Calculated properties

Calculations on a neutral Ag-on-Au antisite in HfAuAg (space group P4/nmm) (24-atom cell, from the pure elements) with optB88-vdW (remark: doubtful: it includes the strain energy of another functional's geometry) yield an E_f of 0.8 eV.
Calculations on Br6 Ge1 Pb1 Sn1 (space group P312, no. 149) with DD-r2SCANH yield a calculated band gap of 3.2 eV.
Calculations on the neutral point defect Va_Au (next to 4 Al, 6 Au, 1 Mg and 3 Sc) in Al2 Au4 Mg1 Sc1 (space group R-3m, no. 166) (supercell of 32 atoms) with DFT (r2SCAN) yield a mean outward relaxation of the nearest neighbours around the defect of -0.068 Å and a largest host-atom relaxation distance of 0.326 Å.
Calculations on In1 Sc1 Se3 Zn1 (space group P2₁/m, no. 11) with DFT (PBEsol) yield a ΔHf of -1.0 eV per atom.
Calculations on an Ir3 Mg1 Zr2(101) slab (space group P4/mmm, no. 123) (12.4 Å thick film) with DFT (r2SCAN) yield a calculated band gap of 0.0 eV.
Calculations on As1 Fe2 La1 N1 (space group Cmcm, no. 63) with MACE-MPA-0 (machine-learned potential) yield a ΔHf of -0.7 eV per atom.
Calculations on Cd4 Ge1 O16 Sn5 (space group P-1, no. 2) with MVS yield a calculated max. energy gap near EF of 1.940 eV and a calculated energy separation between the highest filled and lowest empty states of 1.940 eV.
Calculations on an As2 Ba1 Ca1 Zn1(110) slab (space group Cmc2₁, no. 36) (8.4 Å thick film) with PET-MAD-S 1.6 (machine-learned potential) yield a surface formation energy of 0.9 J/m^2.
Calculations on Ni3 Pt2 Ru1 (space group Amm2, no. 38) with DFT (r2SCAN) yield a density of 14.23 g/cm³, an average nearest-neighbor distance ⟨dNN⟩ of 2.556 Å, a lattice parameter a of 4.332 Å, a b of 2.662 Å, a c lattice constant of 13.50 Å and an average distance from Ni to its 12 nearest neighbors of 2.630 Å.
With DFT (r2SCAN), we obtain for the neutral point defect Bᵢ in Au3 Ca2 Sn1 Zn4 (space group P-4m2, no. 115) (supercell of 30 atoms) a largest host-atom relaxation distance of 1.472 Å.
Calculations on Cu1 Sc1 Zr4 (space group P4/mmm, no. 123) with hybrid DFT (HSE06) (remark: doubtful: it includes the strain energy of another functional's geometry) yield a ΔHf of 0.0 eV per atom.
With DFT (PBEsol), we obtain for the point defect Sb_Cr in Cr1 N1 (space group I4/mmm, no. 139) (site fraction 1/16) a substitution energy of 4.4 eV.